Relaxed structures from a DFT study of interstitial H near the interface of pseudomorphic Al0.5Ga0.5N on GaN(0001)

They can include metastable forms and reference structures, such as a clean host or a free molecule. Learned potentials proposed many of the starting structures, and made any amorphous part.

A periodic cell (Al40Ga120HN160, charge +1), relaxed in r2SCAN:
321
Lattice="12.7344 0 0 0 11.0283 0 0 0 25.6158" pbc="T T T"
N 0.009 1.835 0.731
N 3.195 1.839 0.671
N 6.376 1.838 0.723
N 9.551 1.836 0.677
N 1.599 4.595 0.674
N 4.784 4.595 0.723
N 7.964 4.591 0.68
N 11.147 4.595 0.723
N 0.002 7.348 0.677
N 6.371 7.349 0.678
N 3.192 7.35 0.722
N 9.556 7.35 0.725
N 1.599 10.1 0.717
N 4.779 10.107 0.677
N 7.965 10.108 0.724
N 11.143 10.101 0.675
Ga 1.619 0.91 1.305
Ga 4.781 0.914 1.324
Ga 7.967 0.918 1.339
Ga 11.133 0.906 1.308
Ga 0.012 3.688 1.32
Ga 3.187 3.675 1.323
Ga 6.379 3.678 1.341
Ga 9.55 3.671 1.329
Ga 1.593 6.431 1.326
Ga 4.787 6.434 1.34
Ga 7.957 6.427 1.329
Ga 11.151 6.436 1.339
Ga 3.197 9.188 1.336
Ga 6.367 9.184 1.328
Ga 9.556 9.188 1.34
Ga 12.732 9.182 1.323
N 1.632 0.899 3.276
N 4.783 0.917 3.29
N 7.967 0.916 3.301
N 11.148 0.909 3.283
N 0.014 3.675 3.291
N 3.188 3.676 3.29
N 6.376 3.676 3.3
N 9.559 3.669 3.298
N 1.594 6.431 3.292
N 4.782 6.433 3.299
N 7.96 6.428 3.293
N 11.15 6.431 3.301
N 0 9.185 3.29
N 3.192 9.187 3.297
N 6.368 9.187 3.292
N 9.555 9.187 3.3
Ga 0.044 1.81 3.762
Ga 3.204 1.844 3.913
Ga 6.373 1.838 3.922
Ga 9.552 1.831 3.923
Ga 1.605 4.599 3.922
Ga 4.785 4.596 3.923
Ga 7.966 4.593 3.93
Ga 11.148 4.597 3.919
Ga 0.006 7.348 3.927
Ga 3.191 7.349 3.921
Ga 9.55 7.346 3.923
Ga 6.372 7.351 3.929
Ga 1.597 10.092 3.91
Ga 4.782 10.108 3.925
Ga 7.959 10.104 3.926
Ga 11.144 10.098 3.923
H 11.786 2.397 5.496
N 12.618 1.901 5.845
N 6.359 1.842 5.883
N 9.561 1.829 5.895
N 3.16 1.852 5.878
N 1.618 4.618 5.887
N 4.781 4.6 5.885
N 7.967 4.589 5.89
N 11.159 4.585 5.893
N 0.002 7.349 5.888
N 9.546 7.34 5.883
N 3.187 7.368 5.883
N 6.368 7.354 5.887
N 1.568 10.126 5.876
N 4.769 10.118 5.885
N 7.955 10.109 5.887
N 11.132 10.077 5.887
Ga 1.643 0.892 6.535
Ga 4.775 0.923 6.521
Ga 7.942 0.918 6.524
Ga 3.199 3.692 6.53
Ga 6.37 3.68 6.525
Ga 9.549 3.676 6.539
Ga 4.778 6.44 6.524
Ga 7.954 6.428 6.525
Ga 11.136 6.439 6.525
Ga 1.606 6.46 6.528
Ga 3.185 9.198 6.521
Ga 6.361 9.191 6.523
Ga 9.528 9.165 6.527
Ga 12.727 9.177 6.53
Ga 11.054 0.813 6.602
Ga 0.052 3.805 6.605
N 1.567 0.934 8.457
N 4.763 0.925 8.473
N 7.951 0.921 8.48
N 11.131 0.909 8.511
N 0.004 3.69 8.514
N 3.181 3.683 8.479
N 6.364 3.678 8.48
N 9.551 3.676 8.487
N 1.591 6.439 8.48
N 4.77 6.439 8.48
N 7.954 6.433 8.479
N 11.139 6.434 8.481
N 3.172 9.201 8.475
N 6.36 9.194 8.477
N 9.543 9.189 8.482
N 12.727 9.191 8.48
Ga 3.18 1.849 9.118
Ga 6.357 1.841 9.12
Ga 9.532 1.843 9.136
Ga 12.719 1.845 9.133
Ga 1.608 4.612 9.144
Ga 4.776 4.602 9.122
Ga 7.954 4.599 9.122
Ga 11.128 4.605 9.14
Ga 9.542 7.35 9.124
Ga 3.182 7.361 9.122
Ga 6.364 7.357 9.118
Ga 12.732 7.352 9.123
Ga 1.58 10.109 9.121
Ga 4.771 10.115 9.116
Ga 7.949 10.11 9.122
Ga 11.134 10.09 9.143
N 3.177 1.841 11.064
N 6.359 1.839 11.074
N 9.547 1.841 11.079
N 12.726 1.84 11.077
N 1.594 4.601 11.083
N 4.77 4.596 11.075
N 7.958 4.598 11.071
N 11.136 4.597 11.085
N -0.001 7.355 11.072
N 3.178 7.356 11.075
N 6.366 7.356 11.069
N 9.545 7.352 11.077
N 1.583 10.115 11.07
N 4.773 10.114 11.066
N 7.952 10.11 11.075
N 11.14 10.108 11.082
Ga 1.588 0.923 11.713
Ga 4.768 0.92 11.717
Ga 7.952 0.92 11.712
Ga 11.134 0.919 11.726
Ga 3.182 3.677 11.724
Ga 6.365 3.679 11.709
Ga 9.543 3.678 11.727
Ga 12.733 3.681 11.715
Ga 1.589 6.439 11.726
Ga 4.774 6.438 11.708
Ga 7.952 6.434 11.72
Ga 11.14 6.439 11.715
Ga 3.182 9.196 11.707
Ga 6.36 9.191 11.718
Ga 9.543 9.19 11.715
Ga 12.73 9.19 11.725
N 1.621 0.94 13.659
N 4.74 0.903 13.679
N 7.987 0.939 13.659
N 11.109 0.903 13.684
N 0.03 3.696 13.661
N 3.151 3.659 13.683
N 6.396 3.696 13.658
N 9.517 3.66 13.685
N 1.559 6.418 13.685
N 7.925 6.417 13.682
N 4.804 6.454 13.657
N 11.172 6.454 13.662
N 3.212 9.212 13.656
N 6.333 9.174 13.68
N 9.579 9.21 13.661
N 12.702 9.174 13.684
Ga -0.001 1.841 14.283
Al 3.182 1.84 14.269
Ga 6.365 1.841 14.28
Al 9.548 1.839 14.269
Al 1.591 4.597 14.269
Ga 4.776 4.598 14.28
Al 7.956 4.597 14.268
Ga 11.142 4.598 14.283
Ga 3.184 7.356 14.28
Al 6.365 7.354 14.266
Ga 9.549 7.354 14.282
Al 12.733 7.354 14.271
Ga 1.592 10.112 14.282
Al 4.773 10.111 14.266
Ga 7.956 10.111 14.281
Al 11.14 10.11 14.269
N 3.15 1.82 16.161
N 9.517 1.819 16.161
N 0.029 1.856 16.237
N 6.395 1.856 16.235
N 1.558 4.577 16.161
N 4.804 4.613 16.235
N 7.925 4.577 16.16
N 11.172 4.613 16.237
N 6.333 7.334 16.159
N 12.701 7.334 16.162
N 3.213 7.371 16.235
N 9.579 7.37 16.237
N 1.621 10.128 16.236
N 4.741 10.091 16.159
N 7.987 10.127 16.236
N 11.109 10.091 16.161
Al 1.596 0.923 16.803
Ga 4.767 0.915 16.807
Al 7.962 0.922 16.802
Ga 11.133 0.915 16.808
Al 0.004 3.68 16.803
Ga 3.175 3.672 16.807
Al 6.371 3.68 16.802
Ga 9.542 3.672 16.807
Ga 1.584 6.429 16.807
Al 4.78 6.437 16.802
Ga 7.95 6.429 16.807
Al 11.146 6.437 16.803
Al 3.188 9.194 16.802
Ga 6.358 9.186 16.806
Al 9.554 9.194 16.803
Ga 12.726 9.187 16.808
N 1.628 0.94 18.696
N 7.995 0.94 18.695
N 0.036 3.696 18.696
N 6.403 3.696 18.694
N 4.811 6.454 18.694
N 11.178 6.453 18.695
N 3.219 9.211 18.695
N 9.586 9.211 18.695
N 4.744 0.9 18.764
N 11.111 0.901 18.766
N 3.152 3.658 18.765
N 9.52 3.658 18.765
N 1.561 6.415 18.765
N 7.928 6.415 18.764
N 6.336 9.172 18.764
N 12.703 9.172 18.765
Ga 0.009 1.843 19.334
Al 3.18 1.835 19.333
Ga 6.376 1.843 19.333
Al 9.547 1.835 19.333
Al 1.588 4.592 19.333
Ga 4.784 4.6 19.333
Al 7.955 4.593 19.332
Ga 11.151 4.599 19.334
Al 6.364 7.35 19.332
Al 12.731 7.349 19.332
Ga 3.192 7.356 19.333
Ga 9.559 7.356 19.333
Ga 1.601 10.114 19.334
Al 4.772 10.107 19.332
Ga 7.967 10.114 19.333
Al 11.139 10.107 19.333
N 3.151 1.817 21.226
N 9.518 1.817 21.226
N 1.558 4.574 21.226
N 7.926 4.574 21.225
N 6.334 7.331 21.225
N 12.701 7.33 21.225
N 4.743 10.088 21.224
N 11.109 10.088 21.226
N 0.034 1.855 21.297
N 6.401 1.856 21.295
N 4.81 4.613 21.295
N 11.176 4.612 21.297
N 3.218 7.369 21.294
N 9.584 7.369 21.295
N 1.626 10.127 21.296
N 7.992 10.127 21.295
Al 1.599 0.921 21.862
Ga 4.771 0.913 21.859
Al 7.966 0.92 21.861
Ga 11.136 0.913 21.861
Al 0.007 3.678 21.863
Ga 3.179 3.671 21.858
Al 6.374 3.678 21.862
Ga 9.544 3.67 21.86
Ga 1.586 6.428 21.859
Al 4.783 6.435 21.861
Ga 7.952 6.427 21.86
Al 11.149 6.435 21.861
Al 3.192 9.191 21.86
Ga 6.361 9.184 21.86
Al 9.556 9.191 21.861
Ga 12.728 9.184 21.858
N 1.633 0.938 23.761
N 4.747 0.897 23.82
N 7.999 0.938 23.758
N 11.112 0.897 23.825
N 0.04 3.696 23.762
N 3.155 3.656 23.82
N 6.408 3.696 23.759
N 9.52 3.655 23.822
N 1.562 6.413 23.821
N 7.928 6.411 23.822
N 4.816 6.453 23.758
N 11.181 6.453 23.759
N 3.225 9.209 23.757
N 6.337 9.169 23.822
N 9.589 9.209 23.758
N 12.703 9.167 23.82
Ga 0.009 1.839 24.38
Al 3.19 1.837 24.385
Ga 6.377 1.84 24.382
Al 9.55 1.836 24.389
Al 1.596 4.594 24.387
Ga 4.786 4.598 24.382
Al 7.96 4.592 24.393
Ga 11.149 4.598 24.38
Al 0.001 7.348 24.39
Al 6.369 7.349 24.392
Ga 3.194 7.353 24.381
Ga 9.558 7.353 24.383
Ga 1.601 10.105 24.375
Al 4.778 10.106 24.39
Ga 7.967 10.11 24.383
Al 11.143 10.103 24.388

A periodic cell (Al40Ga120HN160, net moment 1 μB), relaxed in r2SCAN:
321
Lattice="12.7344 0 0 0 11.0283 0 0 0 25.6158" pbc="T T T"
N 3.182 1.836 0.67
N 6.364 1.838 0.718
N 9.538 1.839 0.665
N 12.731 1.836 0.723
N 1.589 4.594 0.671
N 4.773 4.594 0.719
N 7.952 4.593 0.671
N 11.137 4.598 0.713
N 6.362 7.35 0.672
N 12.73 7.348 0.671
N 3.184 7.35 0.719
N 9.548 7.351 0.716
N 1.593 10.103 0.714
N 4.772 10.107 0.672
N 7.957 10.109 0.717
N 11.137 10.098 0.665
Ga 1.603 0.913 1.32
Ga 4.769 0.913 1.327
Ga 7.956 0.92 1.336
Ga 11.118 0.905 1.293
Ga 0 3.689 1.32
Ga 3.176 3.671 1.329
Ga 6.368 3.678 1.34
Ga 9.539 3.675 1.322
Ga 1.585 6.43 1.326
Ga 4.779 6.434 1.341
Ga 7.949 6.429 1.327
Ga 11.143 6.437 1.337
Ga 3.19 9.189 1.339
Ga 6.359 9.184 1.328
Ga 9.55 9.189 1.336
Ga 12.728 9.183 1.322
N 1.589 0.911 3.285
N 4.769 0.914 3.289
N 7.953 0.919 3.293
N 11.105 0.898 3.263
N 3.173 3.67 3.294
N 6.364 3.676 3.295
N 9.544 3.676 3.285
N 12.725 3.676 3.285
N 1.586 6.429 3.289
N 4.776 6.43 3.296
N 7.954 6.431 3.287
N 11.142 6.434 3.294
N 3.185 9.187 3.295
N 6.364 9.187 3.288
N 9.548 9.188 3.293
N 12.732 9.186 3.285
Ga 12.691 1.812 3.77
Ga 3.185 1.831 3.924
Ga 6.361 1.839 3.923
Ga 9.535 1.844 3.914
Ga 1.587 4.598 3.924
Ga 4.77 4.592 3.927
Ga 7.952 4.598 3.928
Ga 11.132 4.598 3.918
Ga 3.184 7.347 3.923
Ga 12.732 7.349 3.928
Ga 6.366 7.351 3.929
Ga 9.544 7.35 3.921
Ga 1.592 10.098 3.919
Ga 4.777 10.105 3.93
Ga 7.955 10.108 3.922
Ga 11.139 10.094 3.914
H 0.968 2.4 5.498
N 0.126 1.909 5.836
N 3.176 1.828 5.894
N 6.376 1.843 5.882
N 9.575 1.852 5.876
N 1.577 4.588 5.894
N 4.768 4.589 5.887
N 7.954 4.601 5.885
N 11.117 4.619 5.883
N 3.189 7.341 5.882
N -0.001 7.35 5.887
N 6.367 7.354 5.886
N 9.547 7.367 5.881
N 1.603 10.076 5.883
N 4.781 10.11 5.888
N 7.966 10.118 5.882
N 11.167 10.127 5.877
Ga 4.794 0.918 6.525
Ga 7.96 0.923 6.523
Ga 11.093 0.892 6.538
Ga 3.187 3.676 6.54
Ga 6.365 3.679 6.526
Ga 9.537 3.692 6.531
Ga 1.599 6.441 6.527
Ga 4.782 6.427 6.526
Ga 7.957 6.44 6.525
Ga 11.129 6.46 6.529
Ga 0.008 9.178 6.532
Ga 3.207 9.167 6.528
Ga 6.375 9.191 6.524
Ga 9.55 9.198 6.523
Ga 1.681 0.812 6.603
Ga 12.683 3.805 6.604
N 1.605 0.909 8.516
N 4.785 0.921 8.481
N 7.973 0.925 8.478
N 11.168 0.934 8.461
N 3.185 3.676 8.489
N 6.371 3.679 8.483
N 9.554 3.683 8.482
N 12.731 3.69 8.516
N 1.597 6.435 8.482
N 4.781 6.433 8.483
N 7.965 6.439 8.48
N 11.144 6.439 8.485
N 0.009 9.191 8.483
N 3.192 9.189 8.485
N 6.376 9.194 8.479
N 9.562 9.201 8.478
Ga 0.014 1.845 9.134
Ga 3.205 1.843 9.136
Ga 6.376 1.841 9.122
Ga 9.557 1.849 9.121
Ga 1.607 4.607 9.137
Ga 4.781 4.598 9.126
Ga 7.959 4.603 9.121
Ga 11.127 4.61 9.147
Ga 0.005 7.352 9.125
Ga 3.191 7.35 9.126
Ga 6.373 7.357 9.119
Ga 9.551 7.361 9.123
Ga 1.601 10.089 9.147
Ga 4.786 10.111 9.121
Ga 7.965 10.114 9.12
Ga 11.155 10.11 9.121
N 0.004 1.84 11.082
N 3.192 1.841 11.083
N 6.371 1.839 11.079
N 9.561 1.842 11.07
N 1.598 4.6 11.084
N 4.776 4.595 11.082
N 7.964 4.6 11.075
N 11.14 4.599 11.093
N 0.005 7.356 11.077
N 3.185 7.352 11.082
N 6.373 7.356 11.073
N 9.552 7.356 11.08
N 1.595 10.106 11.093
N 4.782 10.113 11.075
N 7.961 10.112 11.077
N 11.151 10.117 11.071
Ga 1.6 0.921 11.715
Ga 4.782 0.918 11.723
Ga 7.966 0.922 11.708
Ga 11.146 0.921 11.724
Ga 0.005 3.682 11.716
Ga 3.188 3.678 11.727
Ga 6.372 3.679 11.71
Ga 9.548 3.677 11.725
Ga 1.594 6.437 11.726
Ga 4.782 6.436 11.71
Ga 7.96 6.436 11.72
Ga 11.145 6.441 11.716
Ga 0 9.19 11.726
Ga 3.194 9.19 11.715
Ga 6.371 9.191 11.719
Ga 9.556 9.196 11.708
N 1.627 0.939 13.665
N 4.749 0.902 13.688
N 7.996 0.94 13.66
N 11.115 0.903 13.687
N 0.035 3.696 13.665
N 3.156 3.66 13.69
N 6.403 3.696 13.662
N 9.522 3.659 13.688
N 1.564 6.418 13.69
N 7.931 6.417 13.686
N 4.811 6.453 13.663
N 11.177 6.455 13.666
N 3.22 9.21 13.666
N 6.34 9.174 13.685
N 9.587 9.212 13.661
N 12.706 9.174 13.689
Ga 0.005 1.841 14.282
Al 3.188 1.84 14.269
Ga 6.373 1.841 14.279
Al 9.554 1.84 14.269
Al 1.595 4.597 14.27
Ga 4.781 4.598 14.28
Al 7.962 4.598 14.268
Ga 11.146 4.598 14.28
Al 0.003 7.354 14.271
Ga 3.19 7.354 14.281
Al 6.371 7.354 14.267
Ga 9.554 7.356 14.279
Ga 1.597 10.111 14.28
Al 4.781 10.111 14.268
Ga 7.964 10.112 14.278
Al 11.146 10.111 14.269
N 3.153 1.82 16.163
N 9.52 1.82 16.162
N 0.032 1.856 16.239
N 6.4 1.856 16.237
N 1.561 4.577 16.163
N 4.807 4.614 16.238
N 7.928 4.577 16.162
N 11.174 4.614 16.238
N 6.336 7.334 16.161
N 12.703 7.334 16.164
N 3.216 7.37 16.239
N 9.582 7.371 16.237
N 1.624 10.127 16.238
N 4.745 10.091 16.162
N 7.991 10.128 16.236
N 11.111 10.092 16.163
Al 1.598 0.923 16.801
Ga 4.77 0.915 16.805
Al 7.965 0.923 16.8
Ga 11.136 0.916 16.806
Al 0.006 3.68 16.801
Ga 3.178 3.672 16.805
Al 6.374 3.68 16.8
Ga 9.544 3.673 16.805
Ga 1.586 6.43 16.805
Al 4.782 6.437 16.8
Ga 7.953 6.43 16.804
Al 11.148 6.437 16.8
Al 3.19 9.194 16.801
Ga 6.362 9.187 16.804
Al 9.557 9.194 16.8
Ga 12.728 9.187 16.805
N 1.628 0.94 18.694
N 7.995 0.94 18.693
N 0.036 3.697 18.694
N 6.403 3.697 18.693
N 4.811 6.454 18.693
N 11.178 6.454 18.693
N 3.22 9.211 18.694
N 9.586 9.211 18.693
N 4.744 0.901 18.763
N 11.111 0.901 18.764
N 3.152 3.658 18.764
N 9.519 3.658 18.764
N 1.561 6.415 18.764
N 7.927 6.415 18.763
N 6.336 9.172 18.763
N 12.703 9.172 18.764
Ga 0.008 1.843 19.331
Al 3.18 1.836 19.33
Ga 6.375 1.843 19.33
Al 9.547 1.836 19.33
Al 1.588 4.593 19.331
Ga 4.784 4.6 19.33
Al 7.955 4.593 19.329
Ga 11.151 4.6 19.331
Al 6.363 7.35 19.33
Al 12.731 7.35 19.329
Ga 3.192 7.357 19.331
Ga 9.559 7.357 19.33
Ga 1.601 10.114 19.331
Al 4.772 10.107 19.33
Ga 7.967 10.114 19.33
Al 11.139 10.107 19.33
N 3.147 1.817 21.222
N 9.514 1.817 21.222
N 1.556 4.574 21.222
N 7.922 4.574 21.221
N 6.331 7.331 21.221
N 12.698 7.331 21.221
N 4.74 10.088 21.221
N 11.106 10.088 21.222
N 0.031 1.856 21.293
N 6.397 1.856 21.291
N 4.806 4.613 21.291
N 11.173 4.613 21.292
N 3.215 7.37 21.291
N 9.581 7.37 21.29
N 1.623 10.127 21.292
N 7.989 10.127 21.291
Al 1.596 0.921 21.859
Ga 4.766 0.913 21.857
Al 7.961 0.921 21.857
Ga 11.133 0.913 21.857
Al 0.004 3.678 21.859
Ga 3.175 3.671 21.857
Al 6.37 3.678 21.859
Ga 9.54 3.671 21.855
Ga 1.583 6.428 21.857
Al 4.779 6.435 21.859
Ga 7.949 6.428 21.857
Al 11.146 6.436 21.858
Al 3.188 9.192 21.858
Ga 6.357 9.184 21.858
Al 9.553 9.192 21.857
Ga 12.725 9.184 21.855
N 1.626 0.939 23.755
N 4.739 0.898 23.816
N 7.991 0.938 23.751
N 11.105 0.898 23.818
N 0.034 3.696 23.755
N 3.148 3.655 23.816
N 6.4 3.696 23.753
N 9.513 3.656 23.814
N 1.556 6.412 23.816
N 7.922 6.412 23.816
N 4.81 6.452 23.754
N 11.176 6.454 23.752
N 3.219 9.209 23.753
N 6.331 9.169 23.816
N 9.583 9.209 23.751
N 12.699 9.168 23.814
Ga 0.003 1.84 24.379
Al 3.181 1.836 24.387
Ga 6.369 1.84 24.381
Al 9.541 1.837 24.383
Al 1.589 4.593 24.387
Ga 4.778 4.597 24.383
Al 7.952 4.593 24.388
Ga 11.143 4.599 24.376
Al 6.362 7.349 24.39
Al 12.73 7.348 24.387
Ga 3.188 7.353 24.382
Ga 9.553 7.353 24.38
Ga 1.596 10.107 24.377
Al 4.771 10.106 24.389
Ga 7.961 10.111 24.38
Al 11.137 10.102 24.382

A periodic cell (Al40Ga120HN160, net moment 1 μB), relaxed in r2SCAN:
321
Lattice="12.7344 0 0 0 11.0283 0 0 0 25.6158" pbc="T T T"
N 0.003 1.847 0.722
N 3.188 1.844 0.667
N 6.37 1.845 0.717
N 9.545 1.844 0.667
N 1.598 4.605 0.665
N 4.78 4.602 0.716
N 7.957 4.6 0.67
N 11.139 4.607 0.711
N -0.001 7.358 0.672
N 3.188 7.36 0.717
N 6.367 7.357 0.671
N 9.552 7.36 0.717
N 1.595 10.113 0.716
N 4.775 10.113 0.671
N 7.961 10.116 0.717
N 11.141 10.11 0.67
Ga 1.609 0.924 1.319
Ga 4.774 0.92 1.326
Ga 7.962 0.926 1.338
Ga 11.127 0.918 1.307
Ga 0.006 3.703 1.306
Ga 3.183 3.679 1.322
Ga 6.373 3.684 1.339
Ga 9.543 3.679 1.322
Ga 1.59 6.441 1.324
Ga 4.783 6.442 1.339
Ga 7.953 6.435 1.326
Ga 11.147 6.447 1.336
Ga 3.193 9.198 1.338
Ga 6.363 9.191 1.327
Ga 9.554 9.198 1.338
Ga 12.73 9.193 1.327
N 1.599 0.931 3.284
N 4.775 0.922 3.287
N 7.961 0.924 3.294
N 11.137 0.928 3.276
N 0.003 3.72 3.271
N 3.185 3.68 3.285
N 6.37 3.681 3.294
N 9.548 3.68 3.284
N 1.592 6.443 3.286
N 4.779 6.439 3.294
N 7.957 6.437 3.286
N 11.144 6.445 3.294
N -0.001 9.2 3.293
N 3.188 9.199 3.296
N 6.366 9.193 3.287
N 9.552 9.198 3.296
Ga -0.001 1.888 3.769
Ga 3.193 1.846 3.922
Ga 6.367 1.843 3.922
Ga 9.545 1.846 3.922
Ga 1.606 4.61 3.914
Ga 4.779 4.601 3.923
Ga 7.957 4.602 3.927
Ga 11.131 4.609 3.91
Ga 0.002 7.36 3.927
Ga 3.188 7.357 3.922
Ga 6.369 7.357 3.928
Ga 9.547 7.357 3.922
Ga 1.599 10.113 3.919
Ga 4.781 10.114 3.93
Ga 7.956 10.113 3.926
Ga 11.137 10.114 3.923
H 0.006 0.715 5.493
N 0 1.69 5.833
N 3.213 1.848 5.884
N 6.367 1.843 5.881
N 9.523 1.848 5.884
N 1.59 4.572 5.876
N 4.777 4.598 5.882
N 7.958 4.598 5.884
N 11.145 4.571 5.874
N 3.182 7.344 5.882
N 9.553 7.343 5.882
N 0.001 7.351 5.887
N 6.368 7.353 5.885
N 1.594 10.121 5.891
N 4.776 10.108 5.888
N 7.959 10.107 5.886
N 11.14 10.12 5.893
Ga 4.8 0.914 6.528
Ga 7.936 0.914 6.528
Ga 0.001 3.738 6.539
Ga 3.201 3.681 6.531
Ga 6.367 3.679 6.525
Ga 9.535 3.681 6.531
Ga 1.594 6.434 6.523
Ga 4.779 6.433 6.525
Ga 7.955 6.433 6.525
Ga 11.141 6.433 6.523
Ga 0.001 9.185 6.538
Ga 3.191 9.177 6.525
Ga 6.368 9.186 6.526
Ga 9.543 9.176 6.525
Ga 1.727 0.896 6.603
Ga 11.01 0.896 6.601
N 1.606 0.913 8.516
N 4.778 0.914 8.483
N 7.958 0.914 8.485
N 11.131 0.913 8.512
N 0.001 3.649 8.463
N 3.188 3.671 8.482
N 6.368 3.672 8.483
N 9.549 3.671 8.482
N 1.591 6.421 8.476
N 4.777 6.43 8.482
N 7.959 6.43 8.479
N 11.145 6.421 8.479
N 0.001 9.185 8.488
N 3.184 9.183 8.483
N 6.368 9.187 8.481
N 9.552 9.183 8.483
Ga 0 1.822 9.134
Ga 3.204 1.842 9.144
Ga 6.367 1.835 9.126
Ga 9.534 1.842 9.143
Ga 1.6 4.587 9.121
Ga 4.779 4.594 9.124
Ga 7.957 4.595 9.121
Ga 11.136 4.586 9.123
Ga 0.002 7.342 9.121
Ga 3.185 7.343 9.122
Ga 9.549 7.343 9.121
Ga 6.369 7.35 9.119
Ga 1.595 10.089 9.139
Ga 4.779 10.104 9.121
Ga 7.957 10.102 9.124
Ga 11.141 10.09 9.135
N 3.189 1.837 11.087
N 6.365 1.833 11.083
N 9.55 1.837 11.087
N 12.732 1.831 11.082
N 1.591 4.589 11.07
N 4.773 4.59 11.08
N 7.961 4.593 11.075
N 11.142 4.586 11.076
N 0.002 7.348 11.073
N 3.18 7.345 11.079
N 6.369 7.35 11.074
N 9.549 7.345 11.079
N 1.589 10.102 11.088
N 4.777 10.106 11.075
N 7.957 10.104 11.081
N 11.144 10.104 11.082
Ga 1.595 0.914 11.715
Ga 4.777 0.912 11.726
Ga 7.957 0.914 11.715
Ga 11.139 0.912 11.725
Ga 0.002 3.672 11.713
Ga 3.183 3.674 11.725
Ga 6.369 3.674 11.711
Ga 9.547 3.674 11.725
Ga 1.59 6.427 11.719
Ga 4.777 6.431 11.709
Ga 7.956 6.429 11.719
Ga 11.144 6.429 11.708
Ga 3.188 9.184 11.712
Ga 6.365 9.184 11.72
Ga 9.55 9.184 11.712
Ga 12.732 9.181 11.725
N 1.624 0.935 13.665
N 4.745 0.898 13.69
N 7.991 0.934 13.666
N 11.112 0.898 13.688
N 0.033 3.691 13.663
N 3.153 3.656 13.688
N 6.4 3.692 13.663
N 9.521 3.656 13.688
N 1.561 6.411 13.685
N 4.808 6.449 13.662
N 7.928 6.413 13.686
N 11.175 6.448 13.661
N 3.217 9.205 13.664
N 6.337 9.169 13.686
N 9.583 9.205 13.664
N 12.704 9.168 13.689
Ga 0.002 1.836 14.281
Al 3.185 1.836 14.268
Ga 6.369 1.837 14.281
Al 9.551 1.836 14.268
Al 1.593 4.593 14.268
Ga 4.778 4.595 14.279
Al 7.959 4.594 14.268
Ga 11.145 4.594 14.28
Al 0.001 7.348 14.267
Ga 3.186 7.35 14.279
Ga 9.553 7.35 14.279
Al 6.368 7.35 14.266
Ga 1.595 10.107 14.28
Al 4.777 10.106 14.268
Ga 7.961 10.107 14.28
Al 11.143 10.106 14.268
N 3.151 1.818 16.162
N 9.518 1.818 16.162
N 0.03 1.854 16.238
N 6.397 1.855 16.238
N 1.559 4.575 16.162
N 4.806 4.612 16.237
N 7.927 4.575 16.162
N 11.173 4.611 16.238
N 6.335 7.332 16.161
N 12.702 7.331 16.162
N 3.214 7.368 16.237
N 9.582 7.368 16.237
N 1.622 10.126 16.238
N 4.743 10.089 16.162
N 7.989 10.125 16.238
N 11.11 10.089 16.162
Al 1.597 0.921 16.801
Ga 4.768 0.913 16.804
Al 7.964 0.921 16.8
Ga 11.135 0.913 16.805
Al 0.005 3.678 16.801
Ga 3.176 3.671 16.805
Al 6.372 3.678 16.8
Ga 9.543 3.671 16.804
Ga 1.585 6.428 16.805
Al 4.78 6.435 16.8
Ga 7.952 6.428 16.804
Al 11.148 6.435 16.8
Al 3.189 9.192 16.8
Ga 6.36 9.184 16.804
Al 9.556 9.192 16.8
Ga 12.727 9.184 16.804
N 1.628 0.94 18.694
N 7.995 0.94 18.693
N 0.036 3.697 18.694
N 6.403 3.697 18.693
N 4.811 6.455 18.692
N 11.178 6.454 18.693
N 3.219 9.211 18.693
N 9.587 9.211 18.693
N 4.744 0.901 18.763
N 11.111 0.901 18.764
N 3.152 3.658 18.763
N 9.52 3.658 18.763
N 1.561 6.415 18.763
N 7.928 6.416 18.762
N 6.336 9.172 18.763
N 12.703 9.172 18.763
Ga 0.008 1.843 19.331
Al 3.18 1.836 19.33
Ga 6.376 1.843 19.33
Al 9.547 1.836 19.33
Al 1.588 4.594 19.33
Ga 4.784 4.601 19.33
Al 7.955 4.594 19.329
Ga 11.151 4.601 19.331
Ga 3.192 7.357 19.33
Al 6.364 7.351 19.329
Ga 9.559 7.357 19.33
Al 12.731 7.351 19.329
Ga 1.6 10.114 19.33
Al 4.772 10.107 19.329
Ga 7.967 10.114 19.33
Al 11.139 10.107 19.33
N 3.149 1.82 21.221
N 9.516 1.82 21.221
N 1.557 4.577 21.222
N 7.924 4.577 21.22
N 6.333 7.334 21.221
N 12.7 7.335 21.22
N 4.741 10.091 21.22
N 11.108 10.091 21.221
N 0.032 1.859 21.293
N 6.399 1.859 21.29
N 4.808 4.616 21.29
N 11.175 4.616 21.292
N 3.216 7.373 21.291
N 9.583 7.373 21.291
N 1.624 10.13 21.292
N 7.991 10.13 21.291
Al 1.597 0.924 21.859
Ga 4.768 0.916 21.856
Al 7.963 0.924 21.858
Ga 11.134 0.916 21.857
Al 0.005 3.682 21.859
Ga 3.177 3.674 21.855
Al 6.373 3.681 21.858
Ga 9.542 3.674 21.855
Ga 1.584 6.432 21.856
Al 4.781 6.439 21.858
Ga 7.951 6.431 21.857
Al 11.148 6.44 21.857
Al 3.19 9.196 21.858
Ga 6.359 9.187 21.857
Al 9.555 9.196 21.858
Ga 12.726 9.188 21.856
N 1.629 0.944 23.755
N 4.743 0.903 23.814
N 7.995 0.943 23.751
N 11.109 0.903 23.818
N 0.037 3.703 23.755
N 3.152 3.661 23.814
N 6.404 3.701 23.752
N 9.516 3.661 23.814
N 1.559 6.42 23.815
N 7.925 6.418 23.815
N 4.813 6.458 23.752
N 11.179 6.461 23.752
N 3.222 9.215 23.752
N 6.334 9.174 23.816
N 9.587 9.215 23.752
N 12.701 9.175 23.815
Ga 0.006 1.845 24.378
Al 3.185 1.842 24.384
Ga 6.373 1.845 24.38
Al 9.546 1.842 24.384
Al 1.594 4.601 24.382
Ga 4.783 4.603 24.38
Al 7.956 4.598 24.388
Ga 11.145 4.605 24.374
Ga 3.191 7.36 24.381
Al 6.365 7.355 24.389
Ga 9.555 7.36 24.38
Al 12.733 7.356 24.388
Ga 1.599 10.114 24.378
Al 4.774 10.112 24.389
Ga 7.964 10.116 24.381
Al 11.14 10.11 24.386
